Calculated properties

Compound & Space group & Functional & Result \\
\hline
Ba$_{6}$CuAg & P$\bar{3}$1c & r2SCAN & mean Bader basin volume (Ba) 54.1 Å³; mean Bader basin volume (Cu) 50.9 Å³; mean Bader basin volume (Ag) 56.0 Å³ \\
Tl$_{2}$PaBr$_{4}$F$_{2}$ & C2/m & r²SCAN+rVV10 & sizes of spin moments (with spin-orbit coupling, Pa) 0.70 μB; net spin moment (with spin-orbit coupling) 0.94 μB per formula unit \\
ordered Cs$_{0.5}$Rb$_{1.5}$AgAs & Pm & r²SCAN+rVV10 & electrons per atom (filled shells, As 4s) 1.8; band centre from the valence band top (filled shells, As 4s) -9.50 eV; electrons per atom (filled shells, As 4p) 4.6; band centre from the valence band top (filled shells, As 4p) -1.00 eV \\
Na$_{3}$Nd$_{2}$TbSe$_{6}$ & C2/m & r²SCAN+rVV10 shifted to the HSE06 gap & refractive index at 589 nm (perpendicular to the ab plane) 2.44; refractive index at 589 nm (along b) 2.62; refractive index at 589 nm (along a) 2.62 \\
ZrCoRhSn & F$\bar{4}$3m & r2SCAN & interband ε2 (0.5 eV) 0.01; interband ε2 (0.75 eV) 1.4; interband ε2 (1 eV) 14; interband ε2 (1.25 eV) 15; interband ε2 (1.5 eV) 14; interband ε2 (2 eV) 19 \\
BaMgZnAl$_{2}$ & Imm2 & r2SCAN & bulk modulus 46 GPa \\
Ti3Rh & Immm & r2SCAN & wavelength (dip in reflectance) 400 nm; reflectance (dip in reflectance) 47 % \\
Sr$_{2}$SnBiN & P4/mmm & r²SCAN+rVV10 & states at the Fermi level 0.24 per eV per atom \\
MnRb3H6 & #225 & r2SCAN & nearest neighbours (Mn–H) 1.66 Å; nearest neighbours (Rb–H) 2.68 Å \\
V4MoSe9S & R3m & HSE06 & calculated band gap 0.00 eV \\
ZrV$_{4}$B$_{2}$ & Cmmm & r2SCAN & plasma frequency 3.92 eV; rms Fermi velocity 3.66 ×10⁵ m/s; resistivity times mean free path 12.6 ×10⁻¹⁶ Ω m²; lowest plasma frequency 3.41 eV; highest plasma frequency 4.26 eV; resistivity times mean free path along best axis 10.6 ×10⁻¹⁶ Ω m² \\
MgTi$_{2}$O$_{4}$ & P1 & r²SCAN+U & gap slope with pressure -8.1 meV/GPa; calculated gap slope with log volume 1.35 eV; calculated least direct gap slope with log volume 1.14 eV; log moment slope with log volume 0.29; hydrostatic bulk modulus 167 GPa \\
BaAuSnGe$_{2}$ & I4mm & r2SCAN & calculated band gap 0.00 eV \\
SrCuAl & C2/m & r2SCAN & resistivity times mean free path along worst axis 30.7 ×10⁻¹⁶ Ω m² \\
Sr3AlP3 & Pnma & r²SCAN+rVV10 & electron density of states mass 0.52 m_e; effective density of conduction states at 300 K 9.4e+18 per cm³; distance to the next conduction band 0.20 eV; hole mass 0.85 m_e; hole density of states mass 1.2 m_e; effective density of valence states at 300 K 3.4e+19 per cm³ \\
TaNiP$_{8}$ & P$\bar{3}$1c & r2SCAN & states at the Fermi level 0.38 per eV per atom \\